Within B3LYP-D4/C-PCM, the first transition state in the aqueous cleavage of the Si-C bond of SiF3-C6H5 (a cluster model of a low-k film, as made or after a plasma) by acid hydrolysis with H3O⁺ (3 further explicit waters, etchant at 1 mol/L, associative path; at this point: Si-O forms) is found to have a Si–C distance to the leaving group of 1.840 angstrom, an imaginary frequency magnitude of 114 cm⁻¹, a length of the forming Si–O bond of 2.308 angstrom and a ∠(forming bond, bond to LG) of 88 deg.

Within PBEsol (partly with r2SCAN force constants) + T-matrix and Boltzmann transport, interstitial P in bixbyite In2O3 (Ia-3) (charge +5, no free-carrier scattering, 1e20 defects/cm³) (remark: the same calculation in r2SCAN missed its lab check on dopants that give free carriers; the defect's scattering is probably a little low; rough, as an atom is too loosely held to be harmonic) is found to have an average rate of phonon scattering by defects at 0.5 THz of 16 ns⁻¹, an average rate of phonon scattering by defects at 1 THz of 220 ns⁻¹, an average rate of phonon scattering by defects at 1.5 THz of 190 ns⁻¹, an average rate of phonon scattering by defects at 2 THz of 240 ns⁻¹, an average rate of phonon scattering by defects at 3 THz of 220 ns⁻¹ and an average rate of phonon scattering by defects at 4 THz of 210 ns⁻¹.

Hf(NH2)Br3(ads) → HfBr3(ads) + NH2(ads) on mixed-terminated (Hf/N) HfN(100) was studied in harmonic transition-state theory on RPBE//rev-vdW-DF2, where its log10 k_fwd (s⁻¹) at 200 °C equals -3.0, its log10 k_fwd (s⁻¹) at 300 °C equals -0.2, its log10 k_fwd (s⁻¹) at 400 °C equals 1.8 and its log10 of the reverse rate constant in s⁻¹ at 300 °C, per site at unit coverages equals 10.6.

Within PBEsol ΔSCF on r2SCAN+rVV10 geometries, an N atom (bonded to 2 C and Zr, and to Ir of the surface; one of 2 alike) of intact adsorbed Zr(NEtMe)4 on adsorbate-free Ir(111) (0.63 nm⁻² coverage) (remark: its lab check passed, but had no case like this) is found to have a N 1s binding energy (referenced to the Fermi level, calibrated to one measured line) of 398.04 eV.